DFT results

compound & space group & theory & result \\
\hline
TlNaCl$_{2}$ & R$\bar{3}$m, rhombohedral & DFT (r2SCAN) & r2SCAN gap without the coupling 3.29 eV \\
AlBa$_{2}$Ge$_{2}$ & Ibam, orthorhombic & DFT (r2SCAN) & mean Bader charge (Ba) 1.22 e; mean Bader charge (Al) 1.40 e; mean Bader charge (Ge) -1.92 e \\
AuPd$_{4}$La$_{2}$Ge$_{3}$ & P$\bar{4}$m2, tetragonal & DFT (r2SCAN) & interband ε2 (0.5 eV) 75; interband ε2 (0.75 eV) 51; interband ε2 (1 eV) 29; interband ε2 (1.25 eV) 22; interband ε2 (1.5 eV) 14; interband ε2 (2 eV) 12 \\
Sn$_{3}$Zn$_{6}$Ba$_{2}$ & P$\bar{6}$2m, hexagonal & DFT (r2SCAN) & electrons per atom (filled shells, Sn 5p) 4.1; band centre from the Fermi level (filled shells, Sn 5p) -2.47 eV \\
PaFe$_{2}$MgO$_{6}$ & R3, rhombohedral & r2SCAN+U shifted to the HSE06 gap & refractive index at 589 nm (across c) 2.24; refractive index at 589 nm (along c) 2.23 \\
Ga$_{3}$Mo & C2/m, monoclinic & DFT (r2SCAN) & reflectance (450 nm) 53 %; reflectance (550 nm) 52 %; reflectance (633 nm) 52 %; reflectance (650 nm) 52 % \\
TlRb$_{2}$Br$_{5}$ & I4mm, tetragonal & r2SCAN+rVV10 & energy of formation -1.29 eV per atom \\
RhNiCa$_{2}$N$_{2}$ & Pmmm, orthorhombic & DFT (r2SCAN) & mean Bader basin volume (Ca) 12.7 Å³; mean Bader basin volume (Ni) 17.9 Å³; mean Bader basin volume (Rh) 22.9 Å³; mean Bader basin volume (N) 13.3 Å³ \\
RuCo$_{2}$La & R$\bar{3}$m, rhombohedral & DFT (r2SCAN) & mean interband ε2 from 800 to 2500 nm 35 \\
InAgSiSe$_{4}$ & I$\bar{4}$, tetragonal & r2SCAN+rVV10 & mean Bader charge (Ag) 0.33 e; mean Bader charge (In) 1.14 e; mean Bader charge (Si) 2.20 e; mean Bader charge (Se) -0.92 e \\
AlFeZr & Amm2, orthorhombic & DFT (r2SCAN) & volume 16.2 Å³ per atom \\
Bi$_{2}$MnZr$_{3}$Hf$_{3}$ & P$\bar{6}$2m, hexagonal & DFT (r2SCAN) & states at Fermi level with spin-orbit coupling 0.47 per eV per atom \\
germanium diphosphide & Pa$\bar{3}$, cubic & DFT (r2SCAN) & mean Bader charge (Ge) 0.80 e; mean Bader charge (P) -0.40 e \\
NbInSr$_{2}$O$_{6}$ & Fm$\bar{3}$m, cubic & DFT (r2SCAN) & mean Bader basin volume (Sr) 17.1 Å³; mean Bader basin volume (In) 10.6 Å³; mean Bader basin volume (Nb) 8.5 Å³; mean Bader basin volume (O) 13.9 Å³ \\
Ti2FeRu & Fm-3m & DFT (r2SCAN) & unscreened plasma energy of free electrons 4.10 eV; lowest plasmon 10.57 eV; sunlight absorbed by an opaque piece 43 %; daylight through a 10 nm film 9 %; mean interband ε2 from 800 to 2500 nm 17 \\
Zr$_{3}$PoCl$_{7}$ & P1, triclinic & r2SCAN+rVV10 & energy of formation -1.91 eV per atom \\
Ga$_{6}$CuMg$_{2}$ & C2/m, monoclinic & DFT (r2SCAN) & elastic constant (C46) -6.2 GPa \\
ScMg3Zr2 & C2/m & DFT (r2SCAN) & resistivity times mean free path along worst axis 26.2 ×10⁻¹⁶ Ω m² \\
In$_{4}$Pd & I4/mmm, tetragonal & DFT (r2SCAN) & resistivity times mean free path along worst axis 10.5 ×10⁻¹⁶ Ω m² \\
GaTa$_{3}$Si & Cmmm, orthorhombic & DFT (r2SCAN) & colour CIELAB (L*) 76; colour CIELAB (a*) -1; colour CIELAB (b*) 4; colour CIELAB (C*) 4 \\
In$_{2}$BaTe$_{2}$Se$_{2}$ & Cccm, orthorhombic & r2SCAN+rVV10 & mean electron mass 0.39 electron masses \\
antimony pentafluoride & C2/c, monoclinic & r2SCAN+rVV10 & volume 13.4 Å³ per atom \\
GeAsSe & Pnna, orthorhombic & hybrid DFT (HSE06) & calculated band gap 2.27 eV \\
Bi$_{2}$CaSe$_{4}$ & R$\bar{3}$m, rhombohedral & r2SCAN + spin-orbit coupling & valence spin splitting 0.00 meV; valence spin splitting coefficient α 0.00 eV Å; conduction spin splitting 0.00 meV; conduction spin splitting coefficient α 0.00 eV Å \\